crystal  symmetry  case  method  lowest zone-center optical phonon frequency from r2SCAN (imaginary modes shown as negative) [1/cm]  ω_max(Γ) (r2SCAN, no LO-TO splitting) [1/cm]  lowest phonon frequency at cell-doubling wave vectors from r2SCAN (negative values denote imaginary modes) [1/cm]  frequency of the most unstable phonon mode from r2SCAN (negative, or 0 if all modes are stable) [1/cm]  maximum phonon wavenumber at the r2SCAN level [1/cm]  phonon DOS centroid (r2SCAN) [1/cm]
CeTaC2  C2/m  -  r²SCAN, harmonic  120  678  83  0  726  316
triclinic Lu2HgS4  P-1, No. 2  -  r²SCAN+rVV10, harmonic  44  374  16  0  397  180
tetragonal ordered Ba0.75Ca0.25Tb2PdO5  I4, No. 79  -  r²SCAN, harmonic  69  719  53  0  721  283
triclinic Li7AlTa2O10  P-1, No. 2  -  r²SCAN, harmonic  102  794  53  0  847  399
trigonal lithium aluminium oxide  P-3m1, No. 164  -  r²SCAN, harmonic  32  859  16  0  860  456
triclinic Pb7PtI16  P-1, No. 2  element: Pt  r²SCAN+rVV10, harmonic  16  173  10  0  174  70
orthorhombic K2Ag2ZrTe4  C222, No. 21  -  r²SCAN+rVV10, harmonic  33  232  16  0  239  101
marcasite-type osmium diphosphide  -  -  r²SCAN, harmonic  157  538  101  0  538  304
HfCu2Si2  I4/mmm  -  r²SCAN, harmonic  135  542  78  0  542  228
tetragonal BaAcGaO4  I4mm, No. 107  -  r²SCAN, harmonic  88  547  54  0  660  266